First-principles data

crystal & space group & case & functional & result \\
\hline
monoclinic Ir1 V9 & C2/m, #12 & - & HSEsol & calculated bandgap energy 0.00 eV \\
tetragonal Ag1 Au2 Mn1(100) surface & I-4m2, #119 & d_slab = 6.0 Å & HSEsol & calculated bandgap energy 0.00 eV \\
tetragonal Cu4 Y1 Zn2 & I4/mmm, #139 & - & HISS & calculated bandgap energy 0.00 eV \\
rhombohedral Al3 As4 Ga2 P1 & R3m, #160 & As_P^0, 70-atom supercell, elemental reference states & r2SCAN+D3(BJ)-ATM & E_form 0.10 eV \\